DFT-r2SCAN predicts that Zr3AsN3 (P-31m) has a mass density of 5.67 g/cc, a signed distance to the hull of all other phases (positive above) of 119 meV atom⁻¹, a cohesive energy of 6.46 eV atom⁻¹ and a total DOS at the Fermi energy of 0.20 per eV per atom.